{"compound": "Sb at the coincidence interface of Mo(001) with TiN(001)", "system": "substituting for Mo 1.2 Å from the interface plane, one solute atom per 0.79 nm², matched at 8:9 surface cells, rotated by 45°, TiN strained by -0.7% and -0.7%", "method": "DFT-r2SCAN", "remark": "not checked against measurements; an idealized interface, with no sites tried inside the TiN", "ΔE_seg (bulk Mo substitutional reference, negative = exothermic segregation) [eV]": -1.07}
{"compound": "Nb segregated to the coincidence interface between Mo(110) and Ti(0001)", "system": "replacing the most compressed Mo, coverage one solute atom per 1.05 nm², 15:14 matching of surface cells, rotation 0.4°, Ti strain 1.4% and -0.6%", "method": "DFT-r2SCAN", "remark": "not checked against measurements; an idealized interface, with no sites tried inside the Ti; the partner has distorted; may depend strongly on the coverage", "ΔE_seg (bulk Mo substitutional reference, negative = exothermic segregation) [eV]": 0.10}
{"compound": "Y at the Σ9 (114)[1-10] symmetric tilt grain boundary in bcc Mo", "system": "substituting for Mo 1.3 Å from the boundary plane, one solute atom per 0.84 nm²", "method": "DFT-r2SCAN", "remark": "this method missed its lab check", "ΔE_seg (bulk Mo substitutional reference, negative = exothermic segregation) [eV]": -1.25}
{"compound": "interfacial S in the Mo(110)/Ta-TaN(0001) coincidence interface (Ta-terminated TaN, WC structure type)", "system": "Mo replaced by a solute atom 1.2 Å from the interface, coverage one solute per 1.05 nm², 15 and 14 surface cells matched, relative rotation 0.4°, TaN strained 1.4% and -0.7%", "method": "DFT-r2SCAN", "remark": "not checked against measurements; an idealized interface, with no sites tried inside the TaN", "ΔE_seg (bulk Mo substitutional reference, negative = exothermic segregation) [eV]": -0.72}
{"compound": "Mo(110)/BCC Ta(110) coincidence interface doped with V", "system": "solute replacing Mo at its most open site, area per solute 0.63 nm², 9:8 surface unit-cell matching, misorientation 19.5°, Ta ε = 1.1% / 1.1%", "method": "DFT-r2SCAN", "remark": "not checked against measurements; an idealized interface, with no sites tried inside the Ta; an atom of the conductor has entered the other material", "ΔE_seg (bulk Mo substitutional reference, negative = exothermic segregation) [eV]": 0.40}